## Li3Tl2Br5 in C2/m, No. 12
GGA-PBEsol results
calculated E_gap: 3.0 eV